- anatase hafnium(IV) oxide: DFT-PBE εs 13.4; vs experiment: HfO2 (phase not stated): static permittivity = 25 (298 K)
- BaTiGe [P4/nmm], -1.6% biaxial strain in the (001) plane: DFT-r2SCAN mean density of states in a window of roughly ±0.2 eV centred on EF 1.238 states/eV per atom, strain energy per atom 4.652 meV atom⁻¹, mean in-plane stress σ∥ (positive = tensile) -1.322 GPa
- ZrPtS4, ultrathin sheet: SCAN ionization potential 6.21 eV
- ordered Al2S1.5Se1.5 [P2/m]: PBEsol+D3(BJ) (remark: doubtful) average electron effective mass 0.29 m_e